DFT results

rev-vdW-DF2 gives SiCl2F2 adsorbed on Si-terminated C49-TiSi2(021) (axes a < c < b) a maximum F-Si bond length within the adsorbate of 1.59 Å and a d_Si–Cl of the adsorbed species of 2.02 Å.
rev-vdW-DF2 predicts that Al–C2H5 bond cleavage in Al(Me-amd)(C2H5)* to give Al(Me-amd)* and C2H5* on the Al/Sc-terminated (111) surface of Al3Sc (Me-amd: N,N'-dimethylacetamidinate) (remark: this method missed its lab check) has an activation energy from the adsorbed reactant of 1.11 eV.